Computed values

When the recoil ejection of Cl from the surface of Si0.5Ge0.5(100) (2×1), H-capped on every dimer atom, with 0.8 nm⁻² of the H exchanged for Cl (PKA: outermost Cl with 1 Cl–Si bond to the surface, E_PKA = 4.978 eV, direction: outward normal, cell: 1.22 nm², temperature: 0 K, one trajectory) is calculated with r2SCAN molecular dynamics, the peak magnitude of the restoring force acting on the Cl recoil is 2.50 eV/Å, the height gained by the chlorine atom at the force maximum is 0.60 Å, the zenith angle of the direction of travel as the ejected Cl clears the surface is 18 °, the kinetic energy of Cl parallel to the surface at the moment of escape is 0.07 eV, the slab kinetic energy as the Cl atom clears the surface is 0.34 eV and the maximum atomic displacement in the slab as the Cl atom clears the surface is 0.24 Å.
When the recoil ejection of Cl from the surface of initially bare cubic TaN(100), then modified (added Cl: 2.6 per nm²) (PKA: outermost Cl with 1 Cl–Ta bond to the surface, E_PKA = 4.657 eV, direction: outward normal, cell: 0.77 nm², temperature: 0 K, one trajectory) is calculated with r2SCAN molecular dynamics (remark: the fragment may still share charge with the slab where its flight was stopped), the peak magnitude of the restoring force acting on the Cl recoil is 2.14 eV/Å, the height gained by the chlorine atom at the force maximum is 0.60 Å, the zenith angle of the direction of travel as the ejected Cl clears the surface is 2 °, the kinetic energy of Cl parallel to the surface at the moment of escape is 0.00 eV, the slab kinetic energy as the Cl atom clears the surface is 0.10 eV and the maximum atomic displacement in the slab as the Cl atom clears the surface is 0.12 Å.
We ran r2SCAN molecular dynamics on the recoil ejection of Cl from the surface of clean Al(111) surface after addition of 1.2 Cl/nm² (PKA: outermost Cl with 1 Cl–Al bond to the surface, E_PKA = 4.799 eV, direction: outward normal, cell: 0.83 nm², temperature: 0 K, one trajectory) (remark: the fragment may still share charge with the slab where its flight was stopped) and found that its peak magnitude of the restoring force acting on the Cl recoil is 1.93 eV/Å, its height gained by the chlorine atom at the force maximum is 0.60 Å, its zenith angle of the direction of travel as the ejected Cl clears the surface is 0 °, its kinetic energy of Cl parallel to the surface at the moment of escape is 0.00 eV, its slab kinetic energy as the Cl atom clears the surface is 0.08 eV and its maximum atomic displacement in the slab as the Cl atom clears the surface is 0.97 Å.
We ran r2SCAN molecular dynamics on the recoil ejection of Cl from the surface of rearranged form of bare β-Ga2O3(010), then modified (O replaced by 2 Cl: 0.7 per nm²) (outward normal impulse on an outermost chlorine atom bound to the surface via 2 gallium neighbors, recoil energy 5.854 eV, one trajectory in a 1.37 nm² simulation cell at 0 K) and found that its peak magnitude of the restoring force acting on the Cl recoil is 2.22 eV/Å, its height gained by the chlorine atom at the force maximum is 0.70 Å, its zenith angle of the direction of travel as the ejected Cl clears the surface is 28 °, its kinetic energy of Cl parallel to the surface at the moment of escape is 0.27 eV, its slab kinetic energy as the Cl atom clears the surface is 0.30 eV and its maximum atomic displacement in the slab as the Cl atom clears the surface is 0.73 Å.